SevenNet-l3i5 (machine-learned potential) predicts that Cs3CuO (P63/mmc) has an atomic volume of 39.5 Å3/atom.
DFT (PBE) predicts that CoRhFe$_2$ (001) (Cmcm) (4.1 Å film) has an E$_{vac}$ − E$_F$ of 4.68 eV.
revPBE gives a (100) slab of zirconium(IV) oxide (ZrO$_2$) (about 10 Å thick, with Se for the outermost O) an E$_{vac}$ − E$_{VBM}$ of 5.60 eV.
DFT (PBE) gives a (111) film of AlCu3 (about 8 Å thick, with Sb for the outermost Al) a nearest-neighbor distance averaged over all atoms of 2.567 Å, a z$_{max}$ − z$_{min}$ of the atomic positions of 7.675 Å and a substituent–host nearest-neighbor distance in the film of 2.714 Å.
LDA+SOC predicts that a (11-20) slab of HfSe (about 9 Å thick, with Te for the outermost Se) has a theoretical bandgap energy of 0.00 eV.
DFT (r2SCAN) predicts that the (100) surface of BaNiS2 (P4/nmm) (4.3 Å film) has a near-Fermi-level density of states (DOS, window half-width ≈ 0.2 eV) of 0.866 states/eV per atom.
DFT (r2SCAN) predicts that a neutral As vacancy in nickeline (NiAs) (P63/mmc) (32-atom cell) has a near-Fermi-level density of states (DOS, window half-width ≈ 0.4 eV) of 0.562 states/eV per atom.
PET-OMat-S (machine-learned potential) gives the point defect In$_\text{i}^{×}$ in AlInN$_2$ (Pmn2$_1$) (32-atom cell, from the pure elements) a formation enthalpy of 7.04 eV.